Computed values

## nickel monoaluminide (space group Pm3̄m), in tension along [100], other stresses relaxed
PBEsol results
remark: the same calculation in r2SCAN missed its lab check; in r2SCAN an instability sets in before the peak
ideal tensile strength (ITS, first local maximum in true stress): 42.5 GPa